Simulation summary

Calculations on Al(CH3)Cp adsorbed on Al/Cu-terminated θ-CuAl2(101) with r²SCAN+rVV10//rev-vdW-DF2 (remark: the same calculation in rev-vdW-DF2 missed its lab check) yield an energy of formation from Al(s), CH4(g) and H2(g) of 6.02 eV.

Calculations on the breaking of the Si-O bond in a cluster model of SiO2, Si(OH)F2-OSiH3, on reaction with H3PO4 in the aqueous phase (4 additional explicit H₂O, etchant at 1 mol L⁻¹, associative reaction path) with ωB97M-V/C-PCM//B3LYP-D4 (remark: this method missed its lab check; the change with temperature is unreliable) yield a lg(k/s⁻¹) per bond from Eyring theory at 80 °C and c(etchant) = 1 mol/L of 3.9 and a lg(k/s⁻¹) per bond from Eyring theory at 160 °C and c(etchant) = 1 mol/L of 3.7.

Calculations on thermal ALD of Mo5Si3 on Si-terminated Mo5Si3(110) from MoCl5, then SiH2Cl2 (doses: 10 Pa for 2 s then 100 Pa for 10 s, with 5 s purges) with a mean-field microkinetic model on RPBE//rev-vdW-DF2 (worse than guessing on published processes) (remark: this model missed its lab check; some by-products' volatility is assumed; no growth of Mo5Si3; that may be false, as this functional puts deposition too far uphill; the amount may depend on the film's assumed reach) yield a net number of Mo atoms deposited per unit area per cycle at 300 °C of 0.00 atoms/nm², a net number of Si atoms deposited per unit area per cycle at 300 °C of 0.00 atoms/nm², a net number of Mo atoms deposited per unit area per cycle at 400 °C of -0.067 atoms/nm² and a net number of Si atoms deposited per unit area per cycle at 400 °C of -0.040 atoms/nm².

Calculations on an O atom (in C4H9O; bonded to C, and to 2 Zn of the surface) of the adsorbed product of the step OH* + tBuOH → OtBu* + H2O on hydroxylated (0001) surface of wurtzite ZnO with 5.6 bridging OH groups per nm² (adsorbed at an areal density of 0.92/nm²) with r²SCAN+rVV10 (remark: the slab has an unscreened polarization field; the product may have lower forms) yield an O-C bond distance of 1.42 Å, a smallest r(O–Zn) to a substrate atom of 2.08 Å, a d_max(O–Zn) to the surface of 2.28 Å and a height relative to the topmost heavy atom of the surface before adsorption of 0.1 Å.

Calculations on the complex formed by Hf replacing Si and the Cu interstitial (Hf_Si–Cu_i) in α-quartz silica in P3221 (charge +1, atom: O with 1 Si at 1.63 Å, 1 Hf at 1.97 Å and 1 Cu at 2.05 Å, 2.0 Å from the defect) with DFT (r2SCAN) yield a net Bader charge on O in the ground state of -1.44 e and a defect-induced change in the Bader charge on oxygen of 0.19 e.

Calculations on one N2 molecule in amorphous GeSe (at one cell's bottleneck, in a ring of 8 Ge and 5 Se atoms, centred 2.01 Å from the nearest atom of the undisturbed glass, closest contact N to Se 2.78 Å) with r²SCAN+rVV10 (remark: not checked against measurements; a learned potential made the glass; the barrier is only a lower bound for its path; a lower path may be missing; the top is approximate, as no saddle converged) yield a gas permeation barrier, taken as the maximum insertion energy along the easiest path through the glass with respect to the free gas of 1.47 eV, an activation energy for diffusion, from the most stable site to the top of the easiest path through the glass of 1.67 eV and a ZPE-corrected minus uncorrected permeation barrier of 0.04 eV.

Calculations on H3PO4-facilitated water attack on cluster-modeled SiBN (Si(NH2)3-NHBH2) with Si-N bond rupture in an aqueous medium (with 3 extra explicit water molecules and 1 M etchant, via an associative route other than the lowest route identified) with r²SCAN-D4/SMD//B3LYP-D4 (remark: this method missed its lab check; ωB97M-V's Si-N barriers are far below those from measured etch rates) yield a Gibbs free energy barrier at 25 °C (largest rise from the reactants or any preceding minimum) of 94.3 kJ/mol.

With rev-vdW-DF2, we obtain for loss of CH3CH(CH2)CH3 from adsorbed Al(CH3CH(CH2)CH3)Cl2, giving AlCl2* + CH3CH(CH2)CH3* on Al-terminated D023-ZrAl3(110) (remark: this method missed its lab check) a transition-state energy relative to the adsorbed reactant of 0.46 eV and an E_TS relative to the gas-phase reactant of -1.64 eV.

Calculations on the gas-phase addition WOF4 + H2S → W(OH)(SH)F4 with transition-state theory with Eckart tunneling on ωB97M-V//ωB97X-D3(BJ) (remark: not checked against measurements; may be far slower at low pressure) yield a log10 k at 100 °C (high-pressure limit, k in cm³ molecule⁻¹ s⁻¹) of -28.5, a log10 k at 200 °C (high-pressure limit, k in cm³ molecule⁻¹ s⁻¹) of -25.4, a log10 k at 300 °C (high-pressure limit, k in cm³ molecule⁻¹ s⁻¹) of -23.2 and a log10 k at 400 °C (high-pressure limit, k in cm³ molecule⁻¹ s⁻¹) of -21.7.

Calculations on a single Mg adatom at a close-packed step of Cu(100) with transition-state theory on r²SCAN+rVV10 (remark: this method missed its lab check on barriers) yield an edge-diffusion jump rate per path along the base of the step at 25 °C of 1.3e+09 s⁻¹, an edge-diffusion jump rate per path along the base of the step at 100 °C of 6.3e+09 s⁻¹, an edge-diffusion jump rate per path along the base of the step at 250 °C of 3.9e+10 s⁻¹ and an edge-diffusion jump rate per path along the base of the step at 400 °C of 1.1e+11 s⁻¹.

Calculations on C2H5(ads) → CH3(ads) + CH2(ads) on Rh(100) with r²SCAN+rVV10//rev-vdW-DF2 (remark: not checked against measurements) yield a surface reaction energy ΔE, each adsorbate in its own cell of -0.17 eV.

Calculations on the complex formed by N replacing As and the H interstitial (N_As–H_i) in zinc blende gallium arsenide in F-43m (C3v-symmetric defect, net charge 0) with DFT (r2SCAN) yield a length of the H–N bond at the defect center in a supercell of 64 lattice sites with single-k-point sampling of 1.047 Å and a total spin magnetic moment of 1 μ_B.